Compound	Symmetry	System	Functional	Result
BiCuS3Sr	#63	neutral vacant bismuth site, 36 atoms per supercell	r2SCAN	mean outward shift of the defect site's first shell of neighbours 0.036 Å; largest shift of a host atom 0.332 Å
As2LaLi3	-	(10-10)-oriented slab, ~11 Å thick, outermost Li replaced by Na	HSEsol	calculated band gap 0.55 eV